| Formula | Symmetry | System | Method | Average volume per atom [Å3/atom] |
|---|---|---|---|---|
| AlB₈ | P1̄, No. 2 | spin polarization neglected | DFT-r2SCAN | 8.0 |